Formula & Symmetry & System & Functional & Remark & RPA average voltage vs. Li down to 1.5 V [V] \\
\hline
rutile SnO$_2$ & - & - & the RPA on a reaction (on r²SCAN's orbitals) & - & 2.00 \\
monoclinic ZrSnO$_4$ (zirconium tin oxide) & #13 & reaction: cathode_Li & the RPA on a reaction (on r²SCAN's orbitals, with some energies from r²SCAN) & from its rivals & 1.82 \\